Calculated properties

Formula, Space group, Case, Functional, Remark, Thin-film resistivity at 295 K and 5 nm thickness [μΩ-cm], Thin-film resistivity at 295 K and 10 nm thickness [μΩ-cm], Thin-film resistivity at 295 K and 20 nm thickness [μΩ-cm]
monoclinic Al8 Mo3, "C2/m, no. 12", "single-crystalline, (110) top surface, I ∥ [1-10], specularity parameter p = 0 at all surfaces", r²SCAN + a Boltzmann size-effect model, "not checked against measurements; its bulk resistivity comes from a calculation that missed its lab check; it has a gap in HSE06, so may be no metal", 548, 399, 311